First-principles data

Task: estimate the G₀W₀@r2SCAN result for BaBiPd2 (#59).
Answer: lifetime of electrons at 2 eV by G0W0 6.0 fs, inelastic mean free path of electrons at 2 eV by G0W0 2.6 nm, inelastic mean free path of electrons at 5 eV by G0W0 0.9 nm, lifetime of holes at 2 eV by G0W0 6.0 fs and inelastic mean free path of holes at 2 eV by G0W0 0.8 nm

Q: What does G₀W₀@r2SCAN give for AuMgSb (#216)?
A: The lifetime of electrons at 2 eV by G0W0 is 12.9 fs, the inelastic mean free path of electrons at 2 eV by G0W0 is 10.8 nm, the inelastic mean free path of electrons at 5 eV by G0W0 is 3.0 nm, the lifetime of holes at 2 eV by G0W0 is 14.9 fs and the inelastic mean free path of holes at 2 eV by G0W0 is 13.5 nm.

Q: What does G₀W₀@r2SCAN give for C2NTi3 (#71)?
A: The lifetime of electrons at 2 eV by G0W0 is 9.1 fs, the inelastic mean free path of electrons at 2 eV by G0W0 is 3.0 nm, the inelastic mean free path of electrons at 5 eV by G0W0 is 1.0 nm, the lifetime of holes at 2 eV by G0W0 is 16.5 fs and the inelastic mean free path of holes at 2 eV by G0W0 is 9.9 nm.

Q: What does G₀W₀@r2SCAN give for RhY2Zr2 (#139) (start: r²SCAN)?
A: The lifetime of electrons at 2 eV by G0W0 is 3.2 fs, the inelastic mean free path of electrons at 2 eV by G0W0 is 0.8 nm, the lifetime of holes at 2 eV by G0W0 is 2.4 fs, the inelastic mean free path of holes at 2 eV by G0W0 is 1.0 nm and the inelastic mean free path of electrons at 5 eV by G0W0 is 0.4 nm.

Task: estimate the G₀W₀@r2SCAN result for Si3Sr2 (#63).
Answer: lifetime of electrons at 2 eV by G0W0 4.2 fs, inelastic mean free path of electrons at 2 eV by G0W0 2.5 nm, inelastic mean free path of electrons at 5 eV by G0W0 0.76 nm, lifetime of holes at 2 eV by G0W0 5.7 fs and inelastic mean free path of holes at 2 eV by G0W0 1.6 nm

Q: What does G₀W₀@r2SCAN give for Rh2WZn (#225) (start: r²SCAN)?
A: The lifetime of electrons at 2 eV by G0W0 is 2.33 fs, the inelastic mean free path of electrons at 2 eV by G0W0 is 1.6 nm, the lifetime of holes at 2 eV by G0W0 is 7.3 fs, the inelastic mean free path of holes at 2 eV by G0W0 is 2.6 nm and the inelastic mean free path of electrons at 5 eV by G0W0 is 1.6 nm.

Task: estimate the G₀W₀@r2SCAN result for Y4PtZn (F-43m).
Answer: lifetime of electrons at 2 eV by G0W0 3.77 fs, inelastic mean free path of electrons at 2 eV by G0W0 0.4 nm, inelastic mean free path of electrons at 5 eV by G0W0 0.1 nm, lifetime of holes at 2 eV by G0W0 2.0 fs and inelastic mean free path of holes at 2 eV by G0W0 0.4 nm

Task: estimate the G₀W₀@r2SCAN result for Cu2SnY2 (#65).
Answer: lifetime of electrons at 2 eV by G0W0 5.1 fs, inelastic mean free path of electrons at 2 eV by G0W0 1.64 nm, inelastic mean free path of electrons at 5 eV by G0W0 0.6 nm, lifetime of holes at 2 eV by G0W0 5.6 fs and inelastic mean free path of holes at 2 eV by G0W0 2.8 nm

Task: estimate the G₀W₀@r2SCAN result for Li2Pt2Sn (#164).
Answer: lifetime of electrons at 2 eV by G0W0 6.3 fs, inelastic mean free path of electrons at 2 eV by G0W0 6.1 nm, inelastic mean free path of electrons at 5 eV by G0W0 1.38 nm, lifetime of holes at 2 eV by G0W0 8.8 fs and inelastic mean free path of holes at 2 eV by G0W0 1.6 nm

Task: estimate the G₀W₀@r2SCAN result for Te2Zr3 (#139).
Answer: lifetime of electrons at 2 eV by G0W0 5.1 fs, inelastic mean free path of electrons at 2 eV by G0W0 1.9 nm, inelastic mean free path of electrons at 5 eV by G0W0 0.6 nm, lifetime of holes at 2 eV by G0W0 3.7 fs and inelastic mean free path of holes at 2 eV by G0W0 1.0 nm

Q: What does G₀W₀@r2SCAN give for C4Ti3W (#166)?
A: The lifetime of electrons at 2 eV by G0W0 is 9.7 fs, the inelastic mean free path of electrons at 2 eV by G0W0 is 2.9 nm, the inelastic mean free path of electrons at 5 eV by G0W0 is 1.2 nm, the lifetime of holes at 2 eV by G0W0 is 16.3 fs and the inelastic mean free path of holes at 2 eV by G0W0 is 8.6 nm.

Task: estimate the G₀W₀@r2SCAN result for GaPd3Sc2 (#164).
Answer: lifetime of electrons at 2 eV by G0W0 5.3 fs, inelastic mean free path of electrons at 2 eV by G0W0 1.15 nm, inelastic mean free path of electrons at 5 eV by G0W0 0.6 nm, lifetime of holes at 2 eV by G0W0 5.6 fs and inelastic mean free path of holes at 2 eV by G0W0 2.8 nm

Task: estimate the G₀W₀@r2SCAN result for InPt2Te3 (#164).
Answer: lifetime of electrons at 2 eV by G0W0 8.5 fs, inelastic mean free path of electrons at 2 eV by G0W0 4.4 nm, inelastic mean free path of electrons at 5 eV by G0W0 1.49 nm, lifetime of holes at 2 eV by G0W0 14.8 fs and inelastic mean free path of holes at 2 eV by G0W0 5.4 nm

Task: estimate the G₀W₀@r2SCAN result for 1T-platinum ditelluride.
Answer: lifetime of electrons at 2 eV by G0W0 5.3 fs, inelastic mean free path of electrons at 2 eV by G0W0 3.7 nm, inelastic mean free path of electrons at 5 eV by G0W0 2.41 nm, lifetime of holes at 2 eV by G0W0 10.8 fs and inelastic mean free path of holes at 2 eV by G0W0 7.0 nm

Q: What does G₀W₀@r2SCAN give for Ag2Li3 (#63)?
A: The lifetime of electrons at 2 eV by G0W0 is 4.4 fs, the inelastic mean free path of electrons at 2 eV by G0W0 is 4.1 nm, the inelastic mean free path of electrons at 5 eV by G0W0 is 0.97 nm, the lifetime of holes at 2 eV by G0W0 is 5.2 fs and the inelastic mean free path of holes at 2 eV by G0W0 is 3.5 nm.

Q: What does G₀W₀@r2SCAN give for LiTa2Se4 (P-3m1)?
A: The lifetime of electrons at 2 eV by G0W0 is 7.4 fs, the inelastic mean free path of electrons at 2 eV by G0W0 is 1.8 nm, the inelastic mean free path of electrons at 5 eV by G0W0 is 0.9 nm, the lifetime of holes at 2 eV by G0W0 is 4.8 fs and the inelastic mean free path of holes at 2 eV by G0W0 is 1.44 nm.

Q: What does G₀W₀@r2SCAN give for AlNi4Zr5 (#83)?
A: The lifetime of electrons at 2 eV by G0W0 is 5.1 fs, the inelastic mean free path of electrons at 2 eV by G0W0 is 1.2 nm, the inelastic mean free path of electrons at 5 eV by G0W0 is 0.4 nm, the lifetime of holes at 2 eV by G0W0 is 7.3 fs and the inelastic mean free path of holes at 2 eV by G0W0 is 0.7 nm.

Task: estimate the G₀W₀@r2SCAN result for RuSiZr (#189).
Answer: lifetime of electrons at 2 eV by G0W0 7.6 fs, inelastic mean free path of electrons at 2 eV by G0W0 1.8 nm, inelastic mean free path of electrons at 5 eV by G0W0 0.7 nm, lifetime of holes at 2 eV by G0W0 8.1 fs and inelastic mean free path of holes at 2 eV by G0W0 1.6 nm

Task: estimate the G₀W₀@r2SCAN result for AuSb (#194).
Answer: lifetime of electrons at 2 eV by G0W0 8.5 fs, inelastic mean free path of electrons at 2 eV by G0W0 8.1 nm, inelastic mean free path of electrons at 5 eV by G0W0 3.0 nm, lifetime of holes at 2 eV by G0W0 9.6 fs and inelastic mean free path of holes at 2 eV by G0W0 7.5 nm

Task: estimate the G₀W₀@r2SCAN result for Pd4Si (#87).
Answer: lifetime of electrons at 2 eV by G0W0 7.7 fs, inelastic mean free path of electrons at 2 eV by G0W0 7.1 nm, inelastic mean free path of electrons at 5 eV by G0W0 1.69 nm, lifetime of holes at 2 eV by G0W0 3.6 fs and inelastic mean free path of holes at 2 eV by G0W0 0.6 nm

Task: estimate the G₀W₀@r2SCAN result for Ni6VW (#25).
Answer: lifetime of electrons at 2 eV by G0W0 4.4 fs, inelastic mean free path of electrons at 2 eV by G0W0 1.1 nm, inelastic mean free path of electrons at 5 eV by G0W0 1.2 nm, lifetime of holes at 2 eV by G0W0 3.7 fs and inelastic mean free path of holes at 2 eV by G0W0 0.5 nm

Task: estimate the G₀W₀@r2SCAN result for Si3Y2 (#44).
Answer: lifetime of electrons at 2 eV by G0W0 7.5 fs, inelastic mean free path of electrons at 2 eV by G0W0 4.0 nm, inelastic mean free path of electrons at 5 eV by G0W0 0.8 nm, lifetime of holes at 2 eV by G0W0 6.0 fs and inelastic mean free path of holes at 2 eV by G0W0 2.4 nm

Q: What does G₀W₀@r2SCAN give for dinickel germanide (#194)?
A: The lifetime of electrons at 2 eV by G0W0 is 7.4 fs, the inelastic mean free path of electrons at 2 eV by G0W0 is 5.5 nm, the inelastic mean free path of electrons at 5 eV by G0W0 is 2.1 nm, the lifetime of holes at 2 eV by G0W0 is 3.1 fs and the inelastic mean free path of holes at 2 eV by G0W0 is 0.4 nm.

Q: What does G₀W₀@r2SCAN give for MgRh2Y6 (#71)?
A: The lifetime of electrons at 2 eV by G0W0 is 3.8 fs, the inelastic mean free path of electrons at 2 eV by G0W0 is 0.5 nm, the inelastic mean free path of electrons at 5 eV by G0W0 is 0.2 nm, the lifetime of holes at 2 eV by G0W0 is 4.5 fs and the inelastic mean free path of holes at 2 eV by G0W0 is 0.6 nm.

Task: estimate the G₀W₀@r2SCAN result for CaIrIn4 (Pmma).
Answer: lifetime of electrons at 2 eV by G0W0 15.2 fs, inelastic mean free path of electrons at 2 eV by G0W0 7.4 nm, inelastic mean free path of electrons at 5 eV by G0W0 1.0 nm, lifetime of holes at 2 eV by G0W0 9.0 fs and inelastic mean free path of holes at 2 eV by G0W0 2.2 nm

Task: estimate the G₀W₀@r2SCAN result for A15 Nb3Pt (#223).
Answer: lifetime of electrons at 2 eV by G0W0 5.0 fs, inelastic mean free path of electrons at 2 eV by G0W0 2.0 nm, inelastic mean free path of electrons at 5 eV by G0W0 0.6 nm, lifetime of holes at 2 eV by G0W0 5.4 fs and inelastic mean free path of holes at 2 eV by G0W0 1.36 nm

Q: What does G₀W₀@r2SCAN give for Sr2SnBi2 (Cmc21) (start: r²SCAN)?
A: The lifetime of electrons at 2 eV by G0W0 is 18.2 fs, the inelastic mean free path of electrons at 2 eV by G0W0 is 6.1 nm, the lifetime of holes at 2 eV by G0W0 is 14.2 fs, the inelastic mean free path of holes at 2 eV by G0W0 is 3.8 nm and the inelastic mean free path of electrons at 5 eV by G0W0 is 0.83 nm.

Task: estimate the G₀W₀@r2SCAN result for eta2-AlCu.
Answer: lifetime of electrons at 2 eV by G0W0 20.1 fs, inelastic mean free path of electrons at 2 eV by G0W0 17.0 nm, inelastic mean free path of electrons at 5 eV by G0W0 3.4 nm, lifetime of holes at 2 eV by G0W0 15.5 fs and inelastic mean free path of holes at 2 eV by G0W0 9.3 nm

Q: What does G₀W₀@r2SCAN give for V3P (P42/n)?
A: The lifetime of electrons at 2 eV by G0W0 is 5.3 fs, the inelastic mean free path of electrons at 2 eV by G0W0 is 0.5 nm, the inelastic mean free path of electrons at 5 eV by G0W0 is 0.3 nm, the lifetime of holes at 2 eV by G0W0 is 4.6 fs and the inelastic mean free path of holes at 2 eV by G0W0 is 0.4 nm.

Task: estimate the G₀W₀@r2SCAN result for HfMoRe2 (#225).
Answer: lifetime of electrons at 2 eV by G0W0 11.4 fs, inelastic mean free path of electrons at 2 eV by G0W0 4.2 nm, inelastic mean free path of electrons at 5 eV by G0W0 1.0 nm, lifetime of holes at 2 eV by G0W0 14.0 fs and inelastic mean free path of holes at 2 eV by G0W0 6.6 nm

Q: What does G₀W₀@r2SCAN give for Pd4Cu (I4/mmm)?
A: The lifetime of electrons at 2 eV by G0W0 is 7.4 fs, the inelastic mean free path of electrons at 2 eV by G0W0 is 8.6 nm, the inelastic mean free path of electrons at 5 eV by G0W0 is 2.78 nm, the lifetime of holes at 2 eV by G0W0 is 1.7 fs and the inelastic mean free path of holes at 2 eV by G0W0 is 0.5 nm.

Q: What does G₀W₀@r2SCAN give for CaPdCd2 (Pnma)?
A: The lifetime of electrons at 2 eV by G0W0 is 7.0 fs, the inelastic mean free path of electrons at 2 eV by G0W0 is 2.7 nm, the inelastic mean free path of electrons at 5 eV by G0W0 is 0.4 nm, the lifetime of holes at 2 eV by G0W0 is 7.8 fs and the inelastic mean free path of holes at 2 eV by G0W0 is 2.7 nm.